DFT results

Calculations on MoO2Cl2 adsorbed on a full inhibitor layer of butanethiol (bound by BuSH → C4H9S* + H*; 5.1 per nm²), less one molecule per cell, on clean C54-TiSi2(001) surface (1.57 nm² periodic slab, gas held at 10 Pa) with transition-state theory on optB88-vdW//r2SCAN+rVV10 (remark: not checked against measurements; the slab has a lower form; with estimated vibrations) yield a log10 of the equilibrium fractional coverage by the intact molecule, ignoring reactions (400 °C) of -0.3. Calculations on dicarbonyl(cyclopentadienyl)(ethyl)ruthenium adsorbed on methylated amorphous SiO2 as a model for SiOCH, with 2.8 Si–CH3 nm⁻² and 1.4 OH nm⁻² (1.45 nm² periodic slab, gas held at 10 Pa) with transition-state theory on HSE06-D3(BJ)//r2SCAN+rVV10 (remark: not checked against measurements; one patch of a glass that a learned potential made; the slab may have a lower form) yield a log10 of the equilibrium fractional coverage by the intact molecule, ignoring reactions (250 °C) of -7.1. With transition-state theory on optB88-vdW//r2SCAN+rVV10, we obtain for RuO4 adsorbed on a full inhibitor layer of C6H6 (bound by C6H6 → C6H6*; 2.5 per nm²) on clean Ru(0001) (1.57 nm² periodic slab, gas held at 10 Pa) (remark: not checked against measurements; with estimated vibrations) a log10 of the equilibrium fractional coverage by the intact molecule, ignoring reactions (250 °C) of 0.0. With transition-state theory on ωB97M-V//r2SCAN+rVV10, we obtain for isopropoxodimethylaluminium adsorbed on a full inhibitor layer of aniline (bound by aniline + OH* → C6H6N* + H2O; 4.5 per nm²), less one molecule per cell, on a-Al2O3 slab with 7.2 surface OH per nm² (1.11 nm² periodic slab, gas held at 10 Pa) (remark: not checked against measurements; one patch of a glass that a learned potential made; the slab has a lower form; with estimated vibrations) a log10 of the equilibrium fractional coverage by the intact molecule, ignoring reactions (250 °C) of -8.0. With transition-state theory on optB88-vdW//r2SCAN+rVV10, we obtain for benzenethiol adsorbed on clean W(110) (1.13 nm² periodic slab, gas held at 10 Pa) (remark: not checked against measurements) a log10 of the equilibrium fractional coverage by the intact molecule, ignoring reactions (250 °C) of 0.0. Calculations on tetrakis(dimethylamido)titanium adsorbed on amorphous Si3N4 with 4.3 NH2 and 4.3 NH per nm² (1.16 nm² cell, gas at 10 Pa) with transition-state theory on HSE06-D3(BJ)//r2SCAN+rVV10 (remark: not checked against measurements; one patch of a glass that a learned potential made; the slab has a lower form) yield a log10 of the equilibrium fractional coverage by the intact molecule, ignoring reactions (250 °C) of -5.1. Calculations on MoO2Cl2 adsorbed on a full inhibitor layer of ethanethiol (bound by EtSH → C2H5S* + ½ H2; 5.0 per nm²), less one molecule per cell, on pristine TiN(100) (1.78 nm² periodic slab, gas held at 10 Pa) with transition-state theory on rev-vdW-DF2//r2SCAN+rVV10 (remark: not checked against measurements; its electronic state is in doubt; the inhibitors move aside, over an unknown barrier; with estimated vibrations) yield a log10 of the equilibrium fractional coverage by the intact molecule, ignoring reactions (400 °C) of 0.0. With transition-state theory on r2SCAN+rVV10, we obtain for (diisopropylamino)silane adsorbed on a full inhibitor layer of (dimethylamino)trimethylsilane (bound by SiMe3(NMe2) → SiC5H14N* + ½ H2; 2.0 per nm²), less one molecule per cell, on bare Mo(110) (1.54 nm² cell, gas at 10 Pa) (remark: not checked against measurements; with estimated vibrations) a log10 of the equilibrium fractional coverage by the intact molecule, ignoring reactions (250 °C) of 0.0. Calculations on bis(ethylcyclopentadienyl)ruthenium adsorbed on a full inhibitor layer of iodoethane (bound by EtI → C2H5* + I*; 2.7 per nm²), less one molecule per cell, on clean Cu(111) (1.48 nm² periodic slab, gas held at 10 Pa) with transition-state theory on optB88-vdW//r2SCAN+rVV10 (remark: not checked against measurements; with estimated vibrations) yield a log10 of the equilibrium fractional coverage by the intact molecule, ignoring reactions (250 °C) of -3.3. Calculations on HfI4 adsorbed on a full inhibitor layer of (dimethylamino)trimethylsilane (bound by SiMe3(NMe2) + H* → SiC3H9* + C2H7N; 2.5 per nm²), less one molecule per cell, on a-HfO2 slab with 6.7 surface OH per nm² (1.19 nm² periodic slab, gas held at 10 Pa) with transition-state theory on HSE06-D3(BJ)//r2SCAN+rVV10 (remark: not checked against measurements; it binds more strongly between the inhibitors; one patch of a glass that a learned potential made; with estimated vibrations) yield a log10 of the equilibrium fractional coverage by the intact molecule, ignoring reactions (250 °C) of 0.0.